First-principles data

In2SnTe (I-42d) by PET-OMAD-S (machine-learned potential) -> VRH shear modulus G 13.57 GPa, VRH-averaged elastic modulus E 36.01 GPa, C11 45.89 GPa, C12 29.86 GPa, C13 28.52 GPa, C33 46.24 GPa
orthorhombic MgYGaO4 (Imma) by DFT (PBEsol) -> VRH shear modulus G 73.86 GPa, VRH-averaged elastic modulus E 191.0 GPa, ν (Hill average) 0.293, polycrystalline longitudinal sound velocity 7.188 km s⁻¹, transverse wave speed c_T in a polycrystalline solid 3.889 km s⁻¹
cristobalite-type boron phosphate by PET-OMAD-S (machine-learned potential) -> VRH shear modulus G 59.39 GPa, VRH-averaged elastic modulus E 131.2 GPa, C11 143.3 GPa, C12 -38.38 GPa, C13 41.98 GPa, C33 153.7 GPa
rhombohedral ScAuTe2 (R-3m) by DFT (PBEsol) -> VRH shear modulus G 9.29 GPa, VRH-averaged elastic modulus E 25.93 GPa, C11 41.20 GPa, C12 21.49 GPa, C13 43.09 GPa, C33 181.3 GPa
trigonal CaLaZn2As2 (P-3m1) by DFT (PBEsol) -> VRH shear modulus G 40.89 GPa, VRH-averaged elastic modulus E 100.1 GPa, C11 133.6 GPa, C12 35.12 GPa, C13 37.92 GPa, C33 74.82 GPa
Ag2SrCdCl6 (R3) by MACE-MPA-0 (machine-learned potential) -> VRH shear modulus G 6.34 GPa, VRH-averaged elastic modulus E 17.93 GPa, C11 47.27 GPa, C12 30.21 GPa, C13 28.30 GPa, C33 44.26 GPa
Ca4SiGeO8 (F222) by rigid-ion Morse (force field) -> VRH shear modulus G 39.85 GPa, VRH-averaged elastic modulus E 105.0 GPa, maximum zone-centre vibrational frequency of the computational cell 921.0 cm^-1, ν (Hill average) 0.317, polycrystalline longitudinal sound velocity 6.691 km s⁻¹, transverse wave speed c_T in a polycrystalline solid 3.462 km s⁻¹
hexagonal ordered ScTe0.5Se0.5 (P63/mmc) by PET-OMat-S (machine-learned potential) -> VRH shear modulus G 39.47 GPa, VRH-averaged elastic modulus E 99.93 GPa, C11 106.6 GPa, C12 46.54 GPa, C13 53.30 GPa, C33 123.3 GPa
orthorhombic AlB3P2Sb2 (Cmm2) by PET-MAD-S 1.6 (machine-learned potential) -> VRH shear modulus G 68.22 GPa, VRH-averaged elastic modulus E 167.5 GPa, ν (Hill average) 0.227, hardness (Vickers, empirical estimate) 10.30 GPa, polycrystalline longitudinal sound velocity 6.563 km s⁻¹, transverse wave speed c_T in a polycrystalline solid 3.899 km s⁻¹
rhombohedral Mg3Sc2 (R-3m) by SevenNet-l3i5 (machine-learned potential) -> VRH shear modulus G 16.61 GPa, VRH-averaged elastic modulus E 44.05 GPa, C11 67.69 GPa, C12 33.87 GPa, C13 23.57 GPa, C33 82.27 GPa
hexagonal Mg3RhAl3Si2 (P-62m) by PET-OMat-S (machine-learned potential) -> VRH shear modulus G 39.15 GPa, VRH-averaged elastic modulus E 101.5 GPa, C11 135.3 GPa, C12 53.07 GPa, C13 63.67 GPa, C33 117.8 GPa
tetragonal BaZnAgGe2 (I-4m2) by PET-OMAD-S (machine-learned potential) -> VRH shear modulus G 32.54 GPa, VRH-averaged elastic modulus E 82.96 GPa, C11 107.8 GPa, C12 28.02 GPa, C13 45.71 GPa, C33 98.30 GPa